r²SCAN predicts that ScTa2Ru (space group Immm) has a heat of formation of -0.3 eV/atom. r²SCAN predicts that Ta2Ru5P (space group Pbam, No. 55) has a heat of formation of -0.5 eV/atom. r²SCAN predicts that Sc2US4 (space group Cmcm, No. 63) has a heat of formation of -2.1 eV/atom. r²SCAN predicts that Sr2SnN2 (space group Cmce, No. 64) has a heat of formation of -0.7 eV/atom. r²SCAN predicts that DyFe4Ge2 (space group P4_2/mnm, No. 136) has a heat of formation of -0.3 eV/atom. r²SCAN predicts that ordered Sr2.5Ca0.5Ag (space group Immm, No. 71) has a heat of formation of -0.1 eV/atom. r2SCAN+U+rVV10 predicts that Cs2CoI4 (space group Pnma, No. 62) has a heat of formation of -1.2 eV/atom. r2SCAN+U predicts that Cs3Ag2PuCl8 (space group C2/m, No. 12) has a heat of formation of -1.8 eV/atom. r²SCAN gives Sc6PtGa2 (space group Immm, No. 71) a heat of formation of -0.7 eV/atom. r²SCAN gives SrSbO3 (space group P21/c) a heat of formation of -2.2 eV/atom. r²SCAN gives LiPbP3O9 (space group P-1, No. 2) a heat of formation of -2.3 eV/atom. r²SCAN predicts that Fe7Co (space group P4/mmm, No. 123) has a heat of formation of -0.1 eV/atom. r2SCAN+U+rVV10 predicts that Li2PbMnI6 (space group R3, No. 146) has a heat of formation of -1.0 eV/atom. r²SCAN predicts that Rb6CaO4 (space group P6_3mc, No. 186) has a heat of formation of -1.5 eV/atom. r²SCAN predicts that Zr2Co12Si7 (space group P-6, No. 174) has a heat of formation of -0.5 eV/atom. r2SCAN+rVV10 predicts that KHgPuS3 (space group Cmcm, No. 63) has a heat of formation of -1.4 eV/atom. r²SCAN predicts that VCrPt6 (space group P-6m2, No. 187) has a heat of formation of -0.4 eV/atom. r²SCAN gives SrCaCu2As2 (space group P-3m1, No. 164) a heat of formation of -0.9 eV/atom. r²SCAN gives Th2Co7 (space group P6_3/mmc, No. 194) a heat of formation of 0.0 eV/atom. r²SCAN predicts that Ta6VW (space group Cmmm) has a heat of formation of 0.0 eV/atom. r²SCAN predicts that Co13Ga9 (space group C2/m, No. 12) has a heat of formation of -0.1 eV/atom. r²SCAN predicts that Ru2SnSi (space group P4/mmm) has a heat of formation of -0.3 eV/atom. r²SCAN predicts that RbLi2Mg2F7 (space group I4/mmm) has a heat of formation of -3.5 eV/atom. r²SCAN gives MnAuZn4 (space group P6/mmm, No. 191) a heat of formation of -0.1 eV/atom. r²SCAN gives Nb4AuC2 (space group Cmcm, No. 63) a heat of formation of -0.5 eV/atom. r2SCAN+rVV10 predicts that C10H10CoI (space group Cmcm, No. 63) has a heat of formation of 0.0 eV/atom. r2SCAN+rVV10 predicts that CsRb2LiBr4 (space group Cmcm, No. 63) has a heat of formation of -1.9 eV/atom. r²SCAN gives CrAu3 (space group Pmmn) a heat of formation of -0.1 eV/atom. r2SCAN+rVV10 predicts that RbScGeSe3 (space group P2_1/m, No. 11) has a heat of formation of -1.3 eV/atom. r²SCAN gives Nb3VMo (space group C2/m, No. 12) a heat of formation of 0.0 eV/atom. r²SCAN gives garnet-type Na3Li3Sc2F12 a heat of formation of -3.6 eV/atom. r²SCAN predicts that Hf3NiIr2Zn2Al (space group Amm2) has a heat of formation of -0.7 eV/atom.